Calculated properties

MoNb6TaC4 [P3m1, trigonal], neutral Nb vacancy (V_Nb) (site 5 of 6), 48-atom cell by GGA-PBEsol → density of electronic states g(E) within roughly 0.4 eV on either side of the Fermi level 0.491 states/eV per atom
CoMn2Ge [F-43m, cubic], Ru substitutional on Co (Ru_Co), 1 in 8 by GGA-PBEsol (remark: doubtful) → density of electronic states g(E) within roughly 0.4 eV on either side of the Fermi level 0.727 states/eV per atom, spin polarization around the Fermi energy 64.51 %, cell spin magnetic moment 23.01 μ_B, maximum site-projected spin moment 2.654 μ_B
Zr2B [R3m, rhombohedral], neutral Zr vacancy (V_Zr) (site 2 of 4), 24-atom cell by GGA-PBEsol → density of electronic states g(E) within roughly 0.4 eV on either side of the Fermi level 0.833 states/eV per atom
In3CuAg12 [P4/mmm, tetragonal], neutral Ag vacancy (V_Ag) (site 2 of 5), 32-atom cell by HISS → density of electronic states g(E) within roughly 0.4 eV on either side of the Fermi level 0.265 states/eV per atom
MgYAu2 [Fm-3m], Ni substituting for Au, 1 in 16 by HSE12s → density of electronic states g(E) within roughly 0.4 eV on either side of the Fermi level 0.484 states/eV per atom
La6GeTe5 [C2/m, monoclinic] by r2SCAN meta-GGA → density of electronic states g(E) within roughly 0.4 eV on either side of the Fermi level 0.549 states/eV per atom
MgNb2Ir2 [P4/mbm] by vdW-DF3-opt2 → density of electronic states g(E) within roughly 0.4 eV on either side of the Fermi level 0.649 states/eV per atom
alpha-Sn [Fd-3m], Ti substituting for Sn, 1 in 32 by BEEF-vdW → density of electronic states g(E) within roughly 0.4 eV on either side of the Fermi level 0.257 states/eV per atom